DFT results

1. zinc-doped wurtzite BeO (41.7% of cation sites), 0 GPa, one Be28Zn20O48 quasirandom supercell, spatially uniform +P to −P switching through P6_3/mmc: r2SCAN+rVV10 ferroelectric polarization Ps along c, half of the total reversal 2P_s 106.4 μC cm⁻², mean anion–cation relative displacement 1.161 Å, anion effective charge Z_eff averaged over its displacement -1.98 e